We ran ωB97X-D3(BJ) on gaseous Y(CH3N(CH3)NH)Cl2 and found that its dipole moment is 5.27 D.
When gaseous Ti(CH3C(O)O)Cl3 is calculated with ωB97X-D3(BJ), the dipole moment is 4.29 D.
We ran ωB97X-D3(BJ) on gaseous WO(NH2)Cl3 and found that its dipole moment is 4.49 D.
We ran ωB97X-D3(BJ) on gaseous Mo(NH2)4 and found that its dipole moment is 0.00 D.
When gaseous Ta(N(CH3)2)4Cl is calculated with ωB97X-D3(BJ), the dipole moment is 3.77 D.
When gaseous Y(C2H5)Cl2 is calculated with ωB97X-D3(BJ), the dipole moment is 3.00 D.
We ran ωB97X-D3(BJ) on gaseous SiF3SiF3 and found that its dipole moment is 0.00 D.
When gaseous RhH(Me-amd)(CH3)(CO) (Me-amd: N,N'-dimethylacetamidinate) is calculated with ωB97X-D3(BJ), the dipole moment is 2.81 D.
We ran ωB97X-D3(BJ) on gaseous GaH2F and found that its dipole moment is 2.26 D.
We ran rev-vdW-DF2 on gaseous Sc(C13H28N3)(C5H5)2 (C13H28N3 has SMILES CC(C)N=C([N-]C(C)C)N(C(C)C)C(C)C) (from the crystal with space group P21/c, 4 formula units per primitive cell, hypothetical packing copied from the Y analogue) and found that its dipole moment is 2.66 D, its mean distance between bonded scandium and nitrogen atoms is 2.214 Å and its mean distance between bonded scandium and carbon atoms is 2.515 Å.
When gaseous Al(hmds)2(C7H13N)H (C7H13N has SMILES C1CN2CCC1CC2) (corresponding to a hypothetical crystal of space group P-1 with a primitive cell of 2 formula units, packed as in the Ga analogue) is calculated with rev-vdW-DF2, the dipole moment is 5.83 D, the lowest harmonic vibrational frequency is 37 cm⁻¹ and the mean distance between bonded aluminum and nitrogen atoms is 1.931 Å.
We ran ωB97X-D3(BJ) on gaseous Ta(NH2)3Cp2 and found that its dipole moment is 3.15 D.
We ran rev-vdW-DF2 on gaseous Fe(C8H15N2O)2 (C8H15N2O has SMILES CC([O-])=C(C)N=NC(C)(C)C) (from the crystal structure (P21, Z = 6, primitive cell)) and found that its dipole moment is 0.19 D, its mean distance between bonded iron and oxygen atoms is 1.904 Å and its mean distance between bonded iron and nitrogen atoms is 1.969 Å.
We ran ωB97X-D3(BJ) on gaseous Co(Me-amd)(C2H5) (Me-amd: N,N'-dimethylacetamidinate) (remark: a ground state's spin is unsure) and found that its dipole moment is 3.47 D.
When gaseous Pt(NH2)2(cod) (cod: 1,5-cyclooctadiene) is calculated with ωB97X-D3(BJ), the dipole moment is 4.10 D.
When gaseous Dy(C12H26N5)(C5H5)2 (C12H26N5 has SMILES CC(C)N=C(N=C(N(C)C)N(C)C)[N-]C(C)C) (from the crystal with space group P-1, 2 formula units per primitive cell) is calculated with rev-vdW-DF2, the dipole moment is 6.23 D, the mean distance between bonded dysprosium and nitrogen atoms is 2.315 Å and the mean distance between bonded dysprosium and carbon atoms is 2.664 Å.